Within DFT-r2SCAN, near-interfacial V_O defect with one H atom added, a-Al$_2$O$_3$ on a-In$_3$GaZn$_2$O$_8$ (in the amorphous Al$_2$O$_3$, 1.3 Å away from interface 1) (remark: one site in one model; the defect moves or rebonds away from this site; a lower state of another sort isn't counted; a lower structure may be missing; the passivant doesn't stay bonded at the defect; includes a wider rearrangement of the stack; not checked against measurements) is found to have a binding energy of H relative to interstitial H at 5.8 Å into the amorphous Al$_2$O$_3$, positive for bound, E$_F$ at the a-In$_3$GaZn$_2$O$_8$ VBM of 0.70 eV and a binding energy versus interstitial H 5.8 Å into amorphous Al$_2$O$_3$, positive if bound, n-type limit with E$_F$ at the a-In$_3$GaZn$_2$O$_8$ CBM of 0.70 eV.
Within r²SCAN+rVV10//rev-vdW-DF2, Co(tmeda)(CH3)Cl adsorbed on Co(0001) (tmeda: tetramethylethylenediamine) (remark: the same calculation in rev-vdW-DF2 missed its lab check; some starts fell apart, so it may be short-lived) is found to have a ΔE$_f$ (vs. Co(s), CH$_4$(g), NH$_3$(g), HCl(g), H$_2$(g)) of 4.34 eV.
S migration by the interstitial mechanism in 3C-SiC (space group F-43m) (path: the lowest for long-range travel, charge +2) was studied in DFT-r2SCAN (remark: not checked against measurements), where its migration energy barrier equals 2.48 eV, its migration volume (positive if pressure raises the barrier) equals -2.8 Å^3, its strain derivative of the migration barrier for biaxial strain in the (001) plane (tensile positive), minimum over orientations equals -76 meV/%, its strain derivative of the migration barrier for biaxial strain in the (001) plane (tensile positive), maximum over orientations equals 164 meV/%, its smallest signed change in migration barrier per unit tensile strain over all orientations, uniaxial stress along [110] equals -104 meV/% and its (∂E$_m$/∂ε)_max over orientations, uniaxial stress along [110], tension positive equals 101 meV/%.
Within r²SCAN+rVV10, rock salt ZnO with Mn on 25% of the cation sites (stress-free, one quasi-random Zn36Mn12O48 cell) is found to have a volume per cation site of 19.84 Å^3 and a total magnetic moment of the cell (spin only, ferromagnetic initialization) of 60 μ_B.
Within r²SCAN+rVV10, wurtzite GaN alloyed with Zn and Zr at 16.7% and 16.7% of the cation sites, respectively ((0001)-oriented film at +2% epitaxial strain, biaxial, one Ga$_{32}$Zn$_8$Zr$_8$N$_{48}$ special quasirandom structure, uniform switching through the hexagonal layered (h-BN-type) phase) is found to have an average anion displacement during polarization switching, measured against the cations of 1.122 Å and a mean effective charge of an anion over its switching displacement of -3.06 e.
The band of the C-O stretch of CO bonded to Mo (the higher in wavenumber of 2 such; one mode per cell) at the reacting site after the step Mo(CO)6 → Mo(CO)5* + CO* on bare copper (111) substrate (A$_{cell}$ = 0.9 nm²) was studied in r²SCAN+rVV10 (remark: the product may have lower forms), where its mean bond distance of the stretching bonds equals 1.146 Å and its longitudinal interatomic force constant (Cartesian IFC) of the bond equals 103.4 eV/Å².
the aqueous cleavage of the Ge-Ge bond of GeH2-Ge on an edge of a ten-atom cage cut from germanium and capped with H, as on a (100) face (a cluster model of germanium) by OH⁻ (direct mechanism with no adduct intermediate, 3 additional explicit waters, etchant concentration 1 mol/L) was studied in B3LYP-D4/C-PCM (remark: this method missed its lab check; ωB97M-V's barriers for Ge and SiGe are far above those from measured etch rates), where its rise in G at 25 °C evaluated between the same two points as the ωB97M-V barrier equals 123.6 kJ/mol.
Within DFT-r2SCAN, Mg at the coincidence interface of Ir(111) with Ta-terminated WC-type TaN(0001) (one solute atom per 1.02 nm², matched at 16:13 surface cells, rotated by 13.9°, TaN strained by 2.7% and 2.7%) (remark: not checked against measurements; an idealized interface, with no sites tried inside the TaN; the host has moments that may be an artifact; the conductor would break within itself first) is found to have a free-surface segregation energy, solute on the TaN fracture surface, referenced to a substitutional site in bulk iridium (negative if bound) of 0.00 eV.
Within LC-ωPBE-D3(BJ)/SMD//B3LYP-D4, Si-O bond scission in Si(CH$_3$)(OH)$_2$-OSi(OH)$_3$ (low-k SiCOH cluster model) by aqueous HF$_2$⁻ in the presence of NH$_4$⁺ (associative route in 1 M pre-associated etchant with 3 extra explicit solvent waters) (remark: this method missed its lab check; in ωB97M-V/SMD it lies below a neighboring minimum, so is no barrier from that side) is found to have a Gibbs free energy of the fourth transition state (Si-O bond cleavage) relative to the separated reactants at 25 °C of 54.1 kJ/mol.
Brittle cleavage parallel to the (110) crystallographic plane of cobalt aluminide (space group Pm$\bar{3}$m) (both surfaces Co–Al terminated, initial interplanar distance 1.99 Å at the cleavage plane) was studied in PBEsol on rescaled r²SCAN geometries (remark: not checked against measurements), where its relaxed work of separation W$_{sep}$ in the 1×1 surface cell (both surfaces combined) equals 4.80 J/m².
Sr$_\text{Zr}$–Ta$_\text{Zr}$ in monoclinic zirconium dioxide (space group P2$_1$/c) (charge -2, spin 1/2, about C1 symmetry, nucleus: Ta with 7 O at 1.95 to 2.27 Å, part of the defect and with the most spin) was studied in r²SCAN on HSE06 geometries, where its local spin population from Voronoi analysis equals 0.573 electrons.
Within optB88-vdW on rev-vdW-DF2 geometries, an ordered monolayer of the phosphonic acid C10H6F17O3P (R-PO(OH)2 → RPO3H* + H*, R = 1H,1H,2H,2H-perfluorodecyl, H* on a surface anion) on clean wurtzite ZnO(10$\bar{1}$0) slab (areal density 2.39 nm⁻², 2-molecule supercell) (remark: not checked against measurements) is found to have a monolayer formation energy per molecule from the uncoated substrate and the vapor (negative values favorable) of -4.50 eV.